First-principles data

At the hybrid DFT (HSE06) level, dimolybdenum trioxide (R-3c, No. 167) (uniaxially strained by +1% along [11-20]) shows a calculated band gap of 0.00 eV.

According to DFT (PBEsol), Ba2Ga2Al2Se7S (Cm, No. 8) has a hole mass (harmonic mean over directions) of 0.601 m_e, a shear modulus (Hill average) of 16.85 GPa, a Young's modulus (Hill average) of 42.75 GPa, a highest zone-centre vibration of the computed cell of 425.1 cm⁻¹, an energy of mixing from BaGaAlS4 and BaGaAlSe4 in the P4/nbm structure of 2.085 meV/atom and a Poisson's ratio (Hill average) of 0.269.

At the DFT (r2SCAN) level, ScTiPd4Al2 (P4/mmm) (remark: without LO-TO splitting) shows a highest zone-center phonon frequency of 315 cm⁻¹.

According to rMS-RPBEl, Mg2CdZnTe4 (P-4m2, No. 115) (pressurized to 1.5 GPa) has a calculated smallest direct gap of 1.851 eV.

At the r²SCAN+rVV10 level, MoBr6 (R-3, No. 148) (pressurized to 4 GPa) shows a change in volume of -12.59 %.

At the HSEsol level, Mg2Ga2Se5 (P-3m1, No. 164) (lattice fixed to that of Mg2Al2Se5) shows a calculated smallest direct gap of 1.374 eV.

According to DFT (PBEsol), Sc6YInO12 (R-3, No. 148) has a shear modulus (Hill average) of 71.40 GPa, a Young's modulus (Hill average) of 188.2 GPa, an elastic constant C11 of 272.0 GPa, an elastic constant C12 of 107.0 GPa and an elastic constant C13 of 136.8 GPa.

According to mBEEF, trilithium vanadate (P-43m, No. 215) has a formation energy of -2.60 eV per atom.